Calculated properties

Crystal  Space group  Method  Average distance between Lu and its 7 nearest neighbours [angstrom]
Lu3InO4F4  P1  DFT (r2SCAN)  2.246